Simulation summary

[rSCAN] CuAgAl2S4 (I-4) (remark: doubtful: it includes the strain energy of another functional's geometry): energy of mixing ΔE_mix (reference states: CuAlS2 and AgAlS2, both in space group I-42d) = 14.52 meV/atom